Simulation summary

CrB-type ScSi, no spin / PBE / B$_0$ 102 GPa
Ag1 F1 Se1 Sr1 (P4/nmm) / r²SCAN+rVV10 / B$_0$ 63 GPa
FeGeO3(OH) (Pm) / r²SCAN+U / B$_0$ 178 GPa
C2 Co1 P2 W4 (P$\bar{4}$m2) / r2SCAN / B$_0$ 300 GPa
Cl1 F2 Na1 (C2/m) / r2SCAN / B$_0$ 28 GPa
RbAsO2 (Pbcm) / r²SCAN+rVV10 / B$_0$ 25 GPa
GdPt2Sn (P63/mmc) / r2SCAN / B$_0$ 137 GPa
Eu2PCl (R-3m) / r2SCAN / B$_0$ 36 GPa